Computed values

Sr2AuCu3As4 (P-4m2), substitutional aluminum impurity at the arsenic site (Al_{As}) (site 1 of 3), 1 in 16 by HISS → density of states N(E) averaged over approximately EF ± 0.4 eV 0.256 states/eV per atom
4Ha-tantalum diselenide, substitutional gallium impurity at the tantalum site (Ga_{Ta}) (site 1 of 3), 25% Ga by rVV10 → density of states N(E) averaged over approximately EF ± 0.4 eV 0.676 states/eV per atom
Nb5C2 (P-1), neutral niobium vacancy (V_{Nb}) (site 2 of 3), 28-atom cell by PBEsol → density of states N(E) averaged over approximately EF ± 0.4 eV 0.674 states/eV per atom
Hf4NbC5 (R-3m), substitutional phosphorus impurity at the carbon site (P_{C}) (site 3 of 3), 1 in 20 by r²SCAN → density of states N(E) averaged over approximately EF ± 0.4 eV 0.204 states/eV per atom
Zr2ZnAl (I4/mmm), substitutional lead impurity at the aluminum site (Pb_{Al}), 1 in 8 by TM → density of states N(E) averaged over approximately EF ± 0.4 eV 0.740 states/eV per atom
ZrNiCuAl (F-43m), substitutional iron impurity at the copper site (Fe_{Cu}), 1 in 8 by HSE06 → density of states N(E) averaged over approximately EF ± 0.4 eV 0.289 states/eV per atom, spin polarization around the Fermi energy -13.84 %
1T-vanadium diselenide, substitutional tin impurity at the selenium site (Sn_{Se}), 1 in 18 by rVV10 → density of states N(E) averaged over approximately EF ± 0.4 eV 0.686 states/eV per atom, spin polarization around the Fermi energy 7.56 %, total magnetization of the cell 4.826 μ_B, largest atomic spin magnetic moment 1.158 μ_B
WMnPd14 (P4/mmm), neutral Pd vacancy (site 3 of 5), 32-atom cell by PBEsol → density of states N(E) averaged over approximately EF ± 0.4 eV 1.099 states/eV per atom, spin polarization around the Fermi energy 1.90 %, total magnetization of the cell 8.526 μ_B, largest atomic spin magnetic moment 3.859 μ_B
Au2In2BiSb (P-4m2), neutral indium vacancy (V_{In}) (site 1 of 2), 24-atom cell by SCAN+rVV10 → density of states N(E) averaged over approximately EF ± 0.4 eV 0.381 states/eV per atom
Ir8In (I4/mmm) by HSE06 → density of states N(E) averaged over approximately EF ± 0.4 eV 0.742 states/eV per atom
Y2Ir3GaSi4 (P-4m2), substitutional aluminum impurity at the gallium site (Al_{Ga}), 1 in 4 by r²SCAN+D3(BJ)-ATM+SOC → density of states N(E) averaged over approximately EF ± 0.4 eV 0.435 states/eV per atom
ScV2AlO6 (R3), substitutional zinc impurity at the aluminum site (Zn_{Al}), 1 in 4 by PBEsol → density of states N(E) averaged over approximately EF ± 0.4 eV 0.456 states/eV per atom, spin polarization around the Fermi energy 98.33 %, total magnetization of the cell 15 μ_B, largest atomic spin magnetic moment 1.481 μ_B
HfPd6Al (P4/mmm), substitutional scandium impurity at the hafnium site (Sc_{Hf}), 1 in 4 by PBEsol → density of states N(E) averaged over approximately EF ± 0.4 eV 0.534 states/eV per atom
HfAu6In (C2/m), neutral Au vacancy (next to 8 Au, 1 Hf and 3 In), 32-atom cell by PBEsol → density of states N(E) averaged over approximately EF ± 0.4 eV 0.274 states/eV per atom
RhCoHgGa (F-43m) by SOGGA → density of states N(E) averaged over approximately EF ± 0.4 eV 0.890 states/eV per atom, spin polarization around the Fermi energy -19.65 %, largest atomic spin magnetic moment 0.263 μ_B
CrPd6Zn (Pmmm), Ni substituting for Zn, 1 in 4 by HSE06 → density of states N(E) averaged over approximately EF ± 0.4 eV 0.559 states/eV per atom, spin polarization around the Fermi energy -32.33 %, total magnetization of the cell 4.657 μ_B, largest atomic spin magnetic moment 3.605 μ_B
SrMg4Ge3 (P4/mmm) by HSE06 → density of states N(E) averaged over approximately EF ± 0.4 eV 0.114 states/eV per atom
SrMg6Au4 (P-6m2) by r²SCAN+D3(BJ) → density of states N(E) averaged over approximately EF ± 0.4 eV 0.412 states/eV per atom
D019 WCo3 (P6_3/mmc), substitutional vanadium impurity at the cobalt site, 1 in 18 by PBEsol → density of states N(E) averaged over approximately EF ± 0.4 eV 0.977 states/eV per atom, spin polarization around the Fermi energy 0.52 %, largest atomic spin magnetic moment 0.447 μ_B
Mn5NiS8 (I-4m2) by PBEsol → density of states N(E) averaged over approximately EF ± 0.4 eV 0.531 states/eV per atom, spin polarization around the Fermi energy -36.45 %, largest atomic spin magnetic moment 3.184 μ_B
HfNbV2C4 (R3m), substitutional manganese impurity at the vanadium site (Mn_{V}) (site 1 of 4), 8.33% Mn by r²SCAN → density of states N(E) averaged over approximately EF ± 0.4 eV 0.398 states/eV per atom, spin polarization around the Fermi energy 0.56 %, total magnetization of the cell 2.917 μ_B, largest atomic spin magnetic moment 2.621 μ_B
Rh2NiZn4 (I4/mmm) by PBEsol → density of states N(E) averaged over approximately EF ± 0.4 eV 0.261 states/eV per atom
ZrCo3Si2 (P6/mmm), Ge substituting for Si, 1 in 12 by HISS → density of states N(E) averaged over approximately EF ± 0.4 eV 0.274 states/eV per atom
Y3Ir2Pd (Cmmm) by HSE06 → density of states N(E) averaged over approximately EF ± 0.4 eV 0.358 states/eV per atom